DFT results

Calculations on CoMgSc₂ [P4/mmm] with r2SCAN yield a closest Sc–Co contact distance of 2.72 Å and a distance between nearest magnesium atoms of 3.20 Å.